{"compound": "amorphous Ga2O3", "system": "O atom (bonded to 3 Ga; 2.67 Å from the defect) at an O vacancy holding one H (charge +1; as H on metal; the missing O was bonded to 3 Ga; nearest metals Ga at 2.0 Å, Ga at 2.0 Å, Ga at 2.2 Å, Ga at 3.1 Å and Ga at 3.3 Å)", "method": "r²SCAN", "remark": "such values missed their lab check; a learned potential made the glass", "NQCC C_Q for ¹⁷O [MHz]": 4.57, "quadrupole asymmetry parameter η": 0.68}
{"compound": "amorphous In-Ga-Zn-O (In:Ga:Zn = 1:3:6)", "system": "O atom (bonded to 1 In and 2 Zn; 2.93 Å from the defect) at an O vacancy holding two H (charge 0; as two H on metals; the missing O was bonded to 4 Zn; nearest metals Zn at 1.8 Å, Zn at 2.1 Å, Zn at 2.4 Å, Zn at 2.8 Å and Ga at 3.4 Å)", "method": "HSE06 on r2SCAN geometries", "remark": "such values missed their lab check; a learned potential made the glass", "NQCC C_Q for ¹⁷O [MHz]": 4.76}
{"compound": "a-InGaZnO4 (cooling rate 3 K/ps)", "system": "O atom (bonded to 3 In and 1 Ga at 1.96 to 2.26 Å), quenched sample no. 6, free of defects", "method": "r2SCAN with semicore states", "remark": "such values missed their lab check; a learned potential made the glass", "NQCC C_Q for ¹⁷O [MHz]": 3.52}
{"compound": "amorphous Ga-Zn oxide (Ga:Zn = 5:1)", "system": "O atom (bonded to 3 Ga; 3.12 Å from the defect) at interstitial H (charge -1; as a hydroxyl; nearest metals Ga at 2.4 Å, Ga at 2.5 Å, Zn at 2.8 Å, Ga at 2.9 Å and Ga at 3.0 Å)", "method": "r²SCAN", "remark": "such values missed their lab check; a learned potential made the glass; metals trap two of the electrons; includes a lasting rearrangement of the glass", "NQCC C_Q for ¹⁷O [MHz]": 6.13, "quadrupole asymmetry parameter η": 0.57}
{"compound": "a-GaZnO (Ga:Zn = 1:1)", "system": "O atom (bonded to 1 Ga and 2 Zn; to 2 Ga and 1 Zn without the defect; 3.11 Å from the defect) at an O vacancy (charge +2; the missing O was bonded to 1 Ga and 2 Zn; nearest metals Zn at 2.5 Å, Zn at 2.5 Å, Ga at 2.8 Å, Ga at 3.1 Å and Ga at 3.4 Å)", "method": "LAK on r2SCAN geometries", "remark": "such values missed their lab check; a learned potential made the glass; includes a lasting rearrangement of the glass", "NQCC C_Q for ¹⁷O [MHz]": 5.14}
{"compound": "a-InGaO (In:Ga = 1:2)", "system": "O atom (bonded to 1 In and 2 Ga; 3.51 Å from the defect) at interstitial H (charge -1; as a hydroxyl; nearest metals Ga at 2.4 Å, Ga at 2.5 Å, Ga at 2.7 Å, Ga at 2.8 Å and In at 3.2 Å)", "method": "LAK on r2SCAN geometries", "remark": "such values missed their lab check; a learned potential made the glass; it may ionize in a larger cell; metals trap two of the electrons, and in HSE06 such forms are almost never as stable as charge +1", "NQCC C_Q for ¹⁷O [MHz]": 5.30}
{"compound": "amorphous In-Ga-Zn-O (In:Ga:Zn = 1:2:1)", "system": "O atom (neighbours Ga at 1.84 Å (which has 4 O), Ga at 1.89 Å (4 O), Zn at 2.01 Å (4 O); H at 2.19 Å; 2.19 Å from the defect) at interstitial H (charge -1; as H on metal; nearest metals In at 1.7 Å, Ga at 1.8 Å, Ga at 2.5 Å, Zn at 3.1 Å and Ga at 3.4 Å)", "method": "HSE06 on r2SCAN geometries", "remark": "such values missed their lab check; a learned potential made the glass; usually not the lowest form at this charge; includes a lasting rearrangement of the glass", "NQCC C_Q for ¹⁷O [MHz]": -4.96, "quadrupole asymmetry parameter η": 0.61}
{"compound": "a-InZnO (In:Zn = 1:2)", "system": "O atom (bonded to 4 In; 4.00 Å from the defect) at an O vacancy with one H 2.4 Å away (charge -1; as H on metal; the missing O was bonded to 2 In and 2 Zn; the metals nearest to the vacant site are In at 1.8 Å, Zn at 2.2 Å, In at 2.4 Å, Zn at 2.4 Å and Zn at 3.5 Å)", "method": "HSE06 on r2SCAN geometries", "remark": "such values missed their lab check; a learned potential made the glass; it may ionize in a larger cell; metals trap two of the electrons, and in HSE06 such forms are almost never as stable as charge +1", "NQCC C_Q for ¹⁷O [MHz]": 2.53}
{"compound": "a-InZnO (In:Zn = 1:5)", "system": "O atom (bonded to 4 Zn; 2.20 Å from the defect) at interstitial H (charge -1; as a hydroxyl; nearest metals Zn at 2.2 Å, Zn at 2.3 Å, Zn at 2.4 Å, Zn at 2.4 Å and Zn at 2.5 Å)", "method": "LAK on r2SCAN geometries", "remark": "such values missed their lab check; a learned potential made the glass; metals trap two of the electrons, and in HSE06 such forms are almost never as stable as charge +1; includes a lasting rearrangement of the glass", "NQCC C_Q for ¹⁷O [MHz]": -2.65}
{"compound": "a-InZnO (In:Zn = 5:1)", "system": "O atom (bonded to 3 In and 1 Zn at 1.97 to 2.36 Å), quenched sample no. 6, free of defects", "method": "r2SCAN with semicore states", "remark": "such values missed their lab check; a learned potential made the glass", "NQCC C_Q for ¹⁷O [MHz]": 4.19}
{"compound": "a-InGaO (In:Ga = 1:5)", "system": "O atom (bonded to 2 In and 1 Ga at 1.85 to 2.21 Å), quenched sample no. 5, free of defects", "method": "r2SCAN with semicore states", "remark": "such values missed their lab check; a learned potential made the glass", "NQCC C_Q for ¹⁷O [MHz]": 5.75}
{"compound": "a-GaZnO (Ga:Zn = 1:2)", "system": "O atom (bonded to 4 Zn; 2.88 Å from the defect) at an O vacancy (charge 0; the missing O was bonded to 1 Ga and 3 Zn; nearest metals Zn at 1.4 Å, Zn at 1.8 Å, Zn at 1.8 Å, Ga at 3.2 Å and Zn at 3.2 Å)", "method": "LAK on r2SCAN geometries", "remark": "such values missed their lab check; a learned potential made the glass; includes a lasting rearrangement of the glass", "NQCC C_Q for ¹⁷O [MHz]": -2.56}
{"compound": "amorphous In-Ga-Zn-O (In:Ga:Zn = 1:4:1)", "system": "O atom (bonded to 1 In and 2 Ga; 3.28 Å from the defect) at an O vacancy (charge 0; the missing O was bonded to 2 Ga and 1 Zn; nearest metals Ga at 1.6 Å, Zn at 1.7 Å, Ga at 2.2 Å, Ga at 2.6 Å and In at 3.3 Å)", "method": "r²SCAN", "remark": "such values missed their lab check; a learned potential made the glass", "NQCC C_Q for ¹⁷O [MHz]": 4.36, "quadrupole asymmetry parameter η": 0.58}
{"compound": "amorphous In-Ga-Zn-O (In:Ga:Zn = 5:1:3)", "system": "O atom (bonded to 1 Ga and 2 Zn; 2.87 Å from the defect) at an O vacancy holding two H (charge 0; as two H on metals; the missing O was bonded to 2 In, 1 Ga and 1 Zn; nearest metals Zn at 2.1 Å, Ga at 2.1 Å, In at 2.2 Å, In at 2.3 Å and In at 3.4 Å)", "method": "r²SCAN", "remark": "such values missed their lab check; a learned potential made the glass; the sign means little, as η is near 1", "NQCC C_Q for ¹⁷O [MHz]": 4.23, "quadrupole asymmetry parameter η": 0.92}
{"compound": "a-GaZnO (Ga:Zn = 1:5)", "system": "O atom (bonded to 1 Ga and 2 Zn; 2.85 Å from the defect) at an O vacancy holding two H (charge 0; as two H on metals; the missing O was bonded to 1 Ga and 3 Zn; nearest metals Ga at 1.6 Å, Zn at 2.1 Å, Zn at 2.2 Å, Zn at 3.0 Å and Zn at 3.5 Å)", "method": "r²SCAN", "remark": "such values missed their lab check; a learned potential made the glass; includes a lasting rearrangement of the glass", "NQCC C_Q for ¹⁷O [MHz]": 4.72, "quadrupole asymmetry parameter η": 0.19}
{"compound": "amorphous In-Ga-Zn-O (In:Ga:Zn = 4:1:1)", "system": "O atom (bonded to 1 In, 1 Ga and 1 Zn; 3.85 Å from the defect) at an O vacancy (charge +2; the missing O was bonded to 2 In and 1 Ga; nearest metals In at 2.3 Å, Ga at 2.6 Å, In at 2.8 Å, Zn at 3.0 Å and In at 3.8 Å)", "method": "r²SCAN", "remark": "such values missed their lab check; a learned potential made the glass", "NQCC C_Q for ¹⁷O [MHz]": 5.50, "quadrupole asymmetry parameter η": 0.30}
{"compound": "a-InGaO (In:Ga = 2:1)", "system": "O atom (bonded to 2 In and 1 Ga; 3.48 Å from the defect) at interstitial H (charge +1; as a hydroxyl; nearest metals In at 2.6 Å, In at 2.8 Å, In at 2.8 Å, Ga at 3.3 Å and In at 3.6 Å)", "method": "r²SCAN", "remark": "such values missed their lab check; a learned potential made the glass", "NQCC C_Q for ¹⁷O [MHz]": 4.99, "quadrupole asymmetry parameter η": 0.36}
{"compound": "amorphous In-Ga-Zn-O (In:Ga:Zn = 1:1:2)", "system": "O atom (bonded to 2 In and 1 Ga; to 1 In and 2 Ga without the defect; 3.15 Å from the defect) at an O vacancy (charge 0; the missing O was bonded to 1 In and 2 Zn; nearest metals Zn at 1.9 Å, Zn at 2.0 Å, Ga at 2.7 Å, In at 2.7 Å and Zn at 3.5 Å)", "method": "r²SCAN", "remark": "such values missed their lab check; a learned potential made the glass", "NQCC C_Q for ¹⁷O [MHz]": 4.20, "quadrupole asymmetry parameter η": 0.41}
{"compound": "amorphous In-Ga-Zn-O (In:Ga:Zn = 3:2:1)", "system": "O atom (bonded to 1 In and 2 Ga; 2.93 Å from the defect) at interstitial H (charge +1; as a hydroxyl; nearest metals Ga at 2.3 Å, Zn at 2.5 Å, Ga at 2.7 Å, In at 2.7 Å and Ga at 3.0 Å)", "method": "r²SCAN", "remark": "such values missed their lab check; a learned potential made the glass", "NQCC C_Q for ¹⁷O [MHz]": 5.00, "quadrupole asymmetry parameter η": 0.68}
{"compound": "non-crystalline In2O3", "system": "O atom (bonded to 3 In; 2.85 Å from the defect) at interstitial H (charge -1; as a hydroxyl; nearest metals In at 2.5 Å, In at 2.6 Å, In at 2.6 Å, In at 2.7 Å and In at 3.0 Å)", "method": "HSE06 on r2SCAN geometries", "remark": "such values missed their lab check; a learned potential made the glass; it may ionize in a larger cell; metals trap two of the electrons, and in HSE06 such forms are almost never as stable as charge +1; includes a lasting rearrangement of the glass; the sign means little, as η is near 1", "NQCC C_Q for ¹⁷O [MHz]": 4.21}
{"compound": "a-InGaO (In:Ga = 3:1)", "system": "O atom (bonded to 3 In and 1 Ga at 1.85 to 2.52 Å), quenched sample no. 7, free of defects", "method": "r2SCAN with semicore states", "remark": "such values missed their lab check; a learned potential made the glass; the sign means little, as η is near 1", "NQCC C_Q for ¹⁷O [MHz]": 3.20}
{"compound": "amorphous In-Ga-Zn oxide (In:Ga:Zn = 1:1:4)", "system": "O atom (bonded to 1 In, 1 Ga and 1 Zn at 1.86 to 2.09 Å), defect-free, quenched sample 5", "method": "r2SCAN with semicore states", "remark": "such values missed their lab check; a learned potential made the glass", "NQCC C_Q for ¹⁷O [MHz]": 3.62}
{"compound": "amorphous In-Ga-Zn-O (In:Ga:Zn = 2:1:2)", "system": "O atom (bonded to 1 In, 1 Ga and 2 Zn at 1.84 to 2.21 Å), quenched sample no. 6, free of defects", "method": "r2SCAN with semicore states", "remark": "such values missed their lab check; a learned potential made the glass", "NQCC C_Q for ¹⁷O [MHz]": -2.34}
{"compound": "amorphous In-Ga-Zn-O (In:Ga:Zn = 3:1:2)", "system": "O atom (bonded to 1 In and 2 Zn; 2.51 Å from the defect) at interstitial H (charge -1; as H on metal; nearest metals Ga at 1.7 Å, In at 1.9 Å, In at 2.3 Å, Zn at 3.2 Å and Ga at 3.5 Å)", "method": "LAK on r2SCAN geometries", "remark": "such values missed their lab check; a learned potential made the glass; usually not the lowest form at this charge", "NQCC C_Q for ¹⁷O [MHz]": 4.11}
{"compound": "amorphous In-Ga-Zn-O (In:Ga:Zn = 5:1:6)", "system": "O atom (bonded to 2 In and 2 Zn; 2.21 Å from the defect) at an O vacancy (charge +2; the missing O was bonded to 2 In and 2 Zn; nearest metals Zn at 2.1 Å, In at 2.2 Å, In at 2.3 Å, Zn at 2.4 Å and Zn at 3.2 Å)", "method": "r²SCAN", "remark": "such values missed their lab check; a learned potential made the glass", "NQCC C_Q for ¹⁷O [MHz]": 3.65, "quadrupole asymmetry parameter η": 0.37}
{"compound": "amorphous In-Ga-Zn oxide (In:Ga:Zn = 10:1:1)", "system": "O atom (bonded to 3 In and 1 Zn; 2.98 Å from the defect) at interstitial H (charge +1; as a hydroxyl; nearest metals In at 2.6 Å, Ga at 2.7 Å, In at 2.7 Å, In at 3.3 Å and In at 3.4 Å)", "method": "r²SCAN", "remark": "such values missed their lab check; a learned potential made the glass; includes a lasting rearrangement of the glass", "NQCC C_Q for ¹⁷O [MHz]": -4.25, "quadrupole asymmetry parameter η": 0.15}
{"compound": "amorphous In-Ga-Zn oxide (In:Ga:Zn = 2:1:3)", "system": "O atom (bonded to 2 In and 1 Zn; 3.75 Å from the defect) at an O vacancy holding two H (charge 0; as two H on metals; the missing O was bonded to 2 In and 2 Zn; nearest metals In at 2.2 Å, In at 2.2 Å, Zn at 2.4 Å, Zn at 3.1 Å and Zn at 3.1 Å)", "method": "LAK on r2SCAN geometries", "remark": "such values missed their lab check; a learned potential made the glass", "NQCC C_Q for ¹⁷O [MHz]": 4.48}
{"compound": "a-GaZnO (Ga:Zn = 2:1)", "system": "O atom (bonded to 3 Ga at 1.87 to 1.96 Å), quenched sample no. 4, free of defects", "method": "r2SCAN with semicore states", "remark": "such values missed their lab check; a learned potential made the glass", "NQCC C_Q for ¹⁷O [MHz]": 5.27}
{"compound": "amorphous In-Ga-Zn-O (In:Ga:Zn = 3:1:1)", "system": "O atom (bonded to 1 In and 2 Ga at 1.85 to 2.16 Å), quenched sample no. 8, free of defects", "method": "LAK on r2SCAN geometries", "remark": "such values missed their lab check; a learned potential made the glass", "NQCC C_Q for ¹⁷O [MHz]": 5.98}
{"compound": "amorphous In-Ga-Zn oxide (In:Ga:Zn = 2:3:1)", "system": "O atom (bonded to 2 In and 1 Ga; 2.55 Å from the defect) at interstitial H (charge -1; as H on metal; nearest metals Ga at 1.9 Å, Ga at 2.0 Å, In at 2.0 Å, Zn at 2.6 Å and In at 3.3 Å)", "method": "LAK on r2SCAN geometries", "remark": "such values missed their lab check; a learned potential made the glass; usually not the lowest form at this charge", "NQCC C_Q for ¹⁷O [MHz]": 3.55}